DFT results

r²SCAN+rVV10 predicts that BaIrPtO₆ [P312, #149] has a largest spin moment on one atom of 1.375 μB.
TASK gives Mg2NiO3 [P-3m1] a largest spin moment on one atom of 1.696 μB.
MACE-MPA-0 (machine-learned potential) gives Mg₆SSe₄Te [P3m1, #156] (remark: without LO-TO splitting) a highest zone-center phonon frequency of 350 cm-1.
DD-RSH-CAM gives NaAl₂S₃I [Cm, #8] (in the AgAl₂S₃I lattice) a calculated smallest direct gap of 4.265 eV.